First-principles data

[B3LYP-D4/C-PCM with 12 explicit outer waters] [Ru(H2O)6]3+ (solvent: water), octahedral coordination, spin doublet: mean bond length from Ru to water = 2.058 Å, mean number of hydrogen bonds donated to the outer waters = 12, mean number of hydrogen bonds accepted from the outer waters = 2